DFT (r2SCAN) gives HgSnCs2Br6 in R-3 ((0001) plane strained biaxially by +3.6%, remaining dimensions unchanged) an E_strain of 15.06 meV/atom and a mean in-plane stress σ∥ (positive = tensile) of 1.673 GPa.
MACE-MPA-0 (machine-learned potential) gives ordered Mg0.5Cd0.25Zn0.25Se in P-4m2 (+2% (110) biaxial strain) an E_strain of 3.047 meV/atom and a mean in-plane stress σ∥ (positive = tensile) of 0.881 GPa.